Calculated properties

Task: estimate the r2SCAN+rVV10 result for the etch step (*Si)2(*SiF)SiF + HF(g) → (*Si)2SiF2 + *SiHF (HF breaking the Si-Si dimer bond) on Si(100)-(2×1) slab fully F-capped at the dimers, one F per dimer atom (1.18 nm² slab cell).
Answer: zero-point energy correction to the activation barrier, relative to the adsorbed state -0.08 eV, ZPE correction to the transition-state energy (vs. separated reactants) -0.02 eV, ZPE correction to the adsorption energy before reaction 0.06 eV and ΔZPE of reaction (separated reactants → product) 0.04 eV